First-principles data

Task: estimate the DFT-PBE result for the (110) surface of WMoSi4 in Cmme (7.8 Å film) (remark: doubtful: it includes the strain energy of another functional's geometry).
Answer: surface energy 2.4 J/m2

Q: What does DFT-PBEsol give for MgCrPBr in Pmm2?
A: The lattice constant a is 3.786 Å, the lattice constant b is 4.397 Å, the lattice constant c is 5.839 Å, the density is 3.198 g/cm³, the mean distance to the nearest neighbour is 2.440 Å and the mean distance from Br to its 4 nearest neighbours is 2.673 Å.

Task: estimate the DFT-PBEsol result for the (10-10) ZnAl2 surface in #164 (film 12.1 angstroms in thickness).
Answer: density of states within about 0.2 eV of the Fermi level 0.348 states/eV per atom

Task: estimate the DFT (r2SCAN) result for Zr2MoWO10 in Cm.
Answer: computed band gap 1.2 eV

Q: What does DFT-PBEsol give for a neutral V_{S} center (next to 3 Mo) in ordered W0.5Mo0.5S2 in #187 (24-site supercell, all Δμ = 0 relative to the elemental phases) (remark: doubtful: it includes the strain energy of another functional's geometry)?
A: The formation energy is 3.1 eV.

Task: estimate the DFT-PBE result for a F_{O} center (next to 2 Zr) in Ba2ZrTiO6 in #99 (substitution level 1/24).
Answer: lattice constant a 5.813 Å, lattice constant c 4.244 Å, mean distance from the doped site to its 2 nearest neighbours 2.219 Å and change in volume per atom 0.386 %

Task: estimate the DFT-PBE result for the (11-20) surface of HfLiGa in P-6m2 (8.8 Å film).
Answer: surface energy 1.4 J/m2

Q: What does rev-vdW-DF2 give for LaPtGa in #189?
A: The density of states within about 0.4 eV of the Fermi level is 0.594 states/eV per atom.

Task: estimate the DFT-PBE result for ordered Sn0.125Si0.875C in #160 (remark: doubtful: it includes the strain energy of another functional's geometry).
Answer: formation energy 0.0 eV/atom

Q: What does PET-OMat-S (machine-learned potential) give for a freestanding sheet of TaTe2 in #194 (1 monolayer) (remark: doubtful: it includes the strain energy of another functional's geometry)?
A: The formation energy is -0.3 eV/atom.

Q: What does PET-OMAD-S (machine-learned potential) give for Mg2SnSiN4 in #82 (remark: without LO-TO splitting)?
A: The highest zone-center phonon frequency is 755 cm-1.

Task: estimate the DFT-PBE result for NiO in #225 (remark: not the ground state).
Answer: net magnetic moment 0.7 μB/atom